Simulation summary

At the RPBE//rev-vdW-DF2 level, the reaction Ru(CH3C(O)CHC(CH2)O)(acac)(CO)2* → Ru(acac)(CO)2* + CH3C(O)CHC(CH2)O* on Al/Ru-terminated RuAl(110) (acac: acetylacetonate) (remark: this method puts whole depositions too far uphill) shows a reaction energy E$_{rxn}$, non-interacting separate adsorbates of -1.09 eV.

At the r2SCAN+rVV10//rev-vdW-DF2 level, the reaction HI* → H* + I* on Al/Rh-terminated RhAl(110) precovered with 4.9 I per nm² (1.01 nm² cell) (remark: not checked against measurements; an adsorbed state may be short-lived) shows a reaction energy E$_{rxn}$, non-interacting separate adsorbates of -1.22 eV.

At the rev-vdW-DF2 level, the elementary step Al(CH$_{3}$CH(CH$_{2}$)CH$_{3}$)(C5H5)* -> Al(C5H5)* + CH$_{3}$CH(CH$_{2}$)CH$_{3}$* over Al-terminated Ni$_{2}$Al$_{3}$(10-11) (remark: this method puts whole depositions too far uphill) shows a reaction energy E$_{rxn}$, non-interacting separate adsorbates of -0.38 eV.

At the rev-vdW-DF2 level, the reaction Ru(chd)* → Ru(cyclo[CH2CHCHCHCHCH])* + H* on Ru(10-15) precovered with 13.3 O per nm² (1.35 nm² cell, chd: 1,3-cyclohexadiene) (remark: this method puts whole depositions too far uphill; the layer rearranges into a higher form than its reference, and a lower one may exist; the search may have missed a lower arrangement of the layer) shows a reaction energy E$_{rxn}$, non-interacting separate adsorbates of 0.71 eV.

According to RPBE//rev-vdW-DF2, the elementary step SiHCl$_{3}$* → SiCl$_{3}$* + H* on the Si-terminated (10-12) surface of TaSi$_{2}$ at a preadsorbed Si coverage of 7.9 nm⁻² (lateral cell area: 1.53 nm²) (remark: not checked against measurements) has a reaction energy E$_{rxn}$, non-interacting separate adsorbates of -0.09 eV.

According to r2SCAN+rVV10//rev-vdW-DF2, CH3CH(CH3)NCC(ads) → CH3CH(CH3)N(ads) + C2(ads) on mixed-terminated (Co/Si) CoSi2(110) (remark: not checked against measurements) has a reaction energy E$_{rxn}$, non-interacting separate adsorbates of -0.57 eV.

At the rev-vdW-DF2 level, the reaction H2* + Cl* → HCl* + H* on Si-terminated tetragonal MoSi2(112) precovered with 8.1 Cl per nm² (1.24 nm² cell) (remark: not checked against measurements; the surface itself rearranges; the layer rearranges into a lower form than its reference; the layer has a lower arrangement that the search missed; may include a further rebuilding of the surface) shows a reaction energy E$_{rxn}$, non-interacting separate adsorbates of -0.05 eV.

According to RPBE//r2SCAN+rVV10, the ligand transfer F* + AlCl(CH3)2 → Cl* + AlF(CH3)2, which hands Cl to a top Zn atom (originally bonded to 5 F; already with 1 Cl in place of as many F) on ZnF$_{2}$(110) (A = 1.65 nm² per surface cell) (remark: not checked against measurements; other bonds change too) has an energy of the adsorbed products relative to the separated reactants, before desorption of 0.10 eV.

According to rev-vdW-DF2//r2SCAN+rVV10, the ligand transfer O* + PF5 → O-PF4* + F*, which hands F to a top Si atom (originally bonded to 4 O) on amorphous SiO2 with 1.4 free OH per nm² (1.45 nm² cell) (remark: not checked against measurements; one patch of a glass that a learned potential made; other bonds change too; the site is in a strained three-membered ring; the surface is metastable, as it has a lower form) has a ΔE$_{rxn}$ (separated reactants → product) of -1.84 eV.

At the optB88-vdW//rev-vdW-DF2 level, SiH$_{3}$CH$_{3}$* → CH$_{3}$* + SiH$_{3}$* on the (111) face of NiSi, Ni/Si-terminated, with 1.9 Cp nm⁻² preadsorbed (lateral cell area: 1.54 nm²) (remark: not checked against measurements; an adsorbed state may be short-lived) shows a reaction energy E$_{rxn}$, non-interacting separate adsorbates of -1.20 eV.

According to rev-vdW-DF2, the reaction cyclo[CH(O)CHCH2CH2CHCH]* → cyclo[CH(O)CHCHCH2CHCH]* + H* on Ir(100) (remark: not checked against measurements) has a reaction energy E$_{rxn}$, non-interacting separate adsorbates of -0.56 eV.

At the r2SCAN+rVV10 level, the ligand transfer O* + NbF5 → O-NbF4* + F*, which hands F to a top Sn atom (originally bonded to 5 O) on pristine rutile SnO$_{2}$(110) (A = 1.29 nm² per surface cell) (remark: not checked against measurements; sensitive to the slab's thickness; the ligand ends on another atom) shows a ΔE$_{rxn}$ (separated reactants → product) of -3.10 eV.